Calculated properties

[r2SCAN] NiAl in No. 221, freestanding (111) thin film (t = 1.07 nm), 13 atomic planes thick, aluminum outermost on each side (remark: this method missed its lab check on elements' work functions): work function Φ = 4.20 eV
[r2SCAN+rVV10] vanadium on W's site in free-standing monolayer 2H-WTe2 (remark: such values missed their lab check): (0/1−) CTL above the VBM = 0.42 eV, (0/1−) CTL below the CBM = 0.76 eV, ε(0/-1) − E_vac = -4.46 eV
[HSE06 on r2SCAN geometries] non-crystalline InGaZnO4, Ga atom (bonded to 4 O; 3.66 Å from the defect) at an O vacancy holding one H (charge +1; as H on metal; the missing O was bonded to 1 In and 3 Zn; nearest metals Zn at 1.8 Å, Zn at 2.0 Å, In at 2.2 Å, Zn at 2.6 Å and Ga at 3.3 Å) (remark: such values missed their lab check; a learned potential made the glass): ⁷¹Ga NMR quadrupolar coupling parameter C_Q = 11.6 MHz
[HSE06] β-Ga2O3 in No. 12, nitrogen in an interstitial position (N(i)), total magnetic moment 0 μB for q = +3 and 1 μB for q = +2, metastable configuration at q = +3 (remark: the same atoms are lower as another defect; from an extrapolated curve; such barriers missed their lab check, and real ones can be far lower): electron capture barrier Eb (classical, CCD, initial charge state q = +3) = 0.26 eV